Simulation summary

| compound | symmetry | functional | ΔHf [eV atom⁻¹] |
|---|---|---|---|
| tetragonal Ba4NbBi4 | P4_2/nmc, tetragonal | r²SCAN+rVV10 | -0.82 |
| rhombohedral PdZr8P4Se8 | R3m, rhombohedral | r²SCAN | -1.46 |
| monoclinic LiAlSi7C8 | Cm, monoclinic | r²SCAN+rVV10 | -0.21 |
| hexagonal LiBa3SiTe4I3 | P6_3, hexagonal | HSE | -1.45 |
| Y3GaS6 | Cmc21 | r²SCAN | -2.02 |
| monoclinic Li4MgZr3N6 | Cm, monoclinic | r²SCAN | -1.33 |
| hexagonal WNiP2 | P6_3/mmc, hexagonal | r²SCAN | -0.51 |
| orthorhombic Au5Zn | Cmmm, orthorhombic | r²SCAN | -0.09 |